First-principles data

When a missing O atom complexed with a Zr-on-Hf substitution in monoclinic HfO$_{2}$ (3-coordinate O site, mean O–Hf bond length 2.08 Å, spin-only moments 0 μB (charge +2) and 1 μB (charge +1)) is calculated with DD-r2SCAN (remark: such barriers missed their lab check, and real ones can be far lower), the Marcus activation energy for electron capture by the defect in charge state +2 is 0.36 eV.
When a Si vacancy complexed with a Si vacancy in Si (spin-polarized, total moment 1 μB at charge state +1 and 0 μB at charge state 0) is calculated with HSE06 (remark: may be a broken-symmetry spin state; other motions may carry the capture; such barriers missed their lab check, and real ones can be far lower), the Marcus activation energy for electron capture by the defect in charge state +1 is 1.65 eV.